DFT results

Task: estimate the r2SCAN + spin-orbit coupling result for electron carriers in AuLaTeS (R-3m) (remark: The undoped crystal's own electrons and holes change the coefficient by 10 μV/K or more up to 10¹⁹ per cm³ at 300 K, up to 10¹⁹ at 600 K and up to 10¹⁹ at 900 K, and the second set's often at heavier doping and lower temperature too. Those values hang on the gap, and on giving electrons and holes the same relaxation time. r2SCAN can close a real gap).
Answer: peak relaxation-time-normalized power factor at room temperature 3.5 ×10¹⁰ W/(m K² s), peak relaxation-time-normalized power factor at 600 K 5.0 ×10¹⁰ W/(m K² s) and peak relaxation-time-normalized power factor at 900 K 6.4 ×10¹⁰ W/(m K² s)

Task: estimate the r2SCAN + spin-orbit coupling result for holes in NaNbO2 (P63/mmc).
Answer: peak relaxation-time-normalized power factor at room temperature 3.8 ×10¹⁰ W/(m K² s), peak relaxation-time-normalized power factor at 600 K 10 ×10¹⁰ W/(m K² s) and peak relaxation-time-normalized power factor at 900 K 18 ×10¹⁰ W/(m K² s)

Q: What does r2SCAN + spin-orbit coupling give for electron carriers in InCu2BS4 (I-4)?
A: The peak relaxation-time-normalized power factor at room temperature is 3.4 ×10¹⁰ W/(m K² s), the peak relaxation-time-normalized power factor at 600 K is 11 ×10¹⁰ W/(m K² s) and the peak relaxation-time-normalized power factor at 900 K is 18 ×10¹⁰ W/(m K² s).

Q: What does r2SCAN + spin-orbit coupling give for electron carriers in BaBF10P (P-62m)?
A: The peak relaxation-time-normalized power factor at room temperature is 3.2 ×10¹⁰ W/(m K² s), the peak relaxation-time-normalized power factor at 600 K is 9.1 ×10¹⁰ W/(m K² s) and the peak relaxation-time-normalized power factor at 900 K is 15 ×10¹⁰ W/(m K² s).

Task: estimate the r2SCAN + spin-orbit coupling result for electron carriers in TiAl3-type Ga3Nb (remark: The undoped crystal's own electrons and holes change the coefficient by 10 μV/K or more up to 10²¹ per cm³ at 300 K, up to 10²¹ at 600 K and up to 10²¹ at 900 K, and the second set's often at heavier doping and lower temperature too. Those values, of which some even have their sign reversed, hang on the overlap, and on giving electrons and holes the same relaxation time. HSE06 gives these bands no gap).
Answer: peak relaxation-time-normalized power factor at room temperature 0.23 ×10¹⁰ W/(m K² s), peak relaxation-time-normalized power factor at 600 K 0.60 ×10¹⁰ W/(m K² s) and peak relaxation-time-normalized power factor at 900 K 2.9 ×10¹⁰ W/(m K² s)

Q: What does r2SCAN + spin-orbit coupling give for p-type transport in BaAl2Si2 (barium aluminum silicide) (I4/mmm) (remark: The undoped crystal's own electrons and holes change the coefficient by 10 μV/K or more up to 10²¹ per cm³ at 300 K, up to 10²¹ at 600 K and up to 10²¹ at 900 K, and the second set's often at heavier doping and lower temperature too. Those values hang on the overlap, and on giving electrons and holes the same relaxation time. r2SCAN can close a real gap. HSE06 gives these bands no gap)?
A: The peak relaxation-time-normalized power factor at room temperature is 0.12 ×10¹⁰ W/(m K² s), the peak relaxation-time-normalized power factor at 600 K is 0.11 ×10¹⁰ W/(m K² s) and the peak relaxation-time-normalized power factor at 900 K is 0.74 ×10¹⁰ W/(m K² s).

Q: What does r2SCAN + spin-orbit coupling give for electron carriers in Cs2Te5 (cesium telluride) (Cmcm) (remark: The undoped crystal's own electrons and holes change the coefficient by 10 μV/K or more up to 10¹⁸ per cm³ at 600 K and up to 10¹⁹ at 900 K, and the second set's often at heavier doping and lower temperature too. Those values hang on the gap, and on giving electrons and holes the same relaxation time. r2SCAN usually makes a gap too narrow. HSE06 gives these bands a gap of 0.83 eV)?
A: The maximum S²σ/τ at room temperature for abs(S) ≥ 100 μV/K is 8.0 ×10¹⁰ W/(m K² s).

Q: What does HSE06 + spin-orbit coupling give for electrons in Mg3Hg2Se5 (I-4m2)?
A: The peak relaxation-time-normalized power factor at room temperature is 1.6 ×10¹⁰ W/(m K² s), the peak relaxation-time-normalized power factor at 600 K is 4.1 ×10¹⁰ W/(m K² s) and the peak relaxation-time-normalized power factor at 900 K is 6.9 ×10¹⁰ W/(m K² s).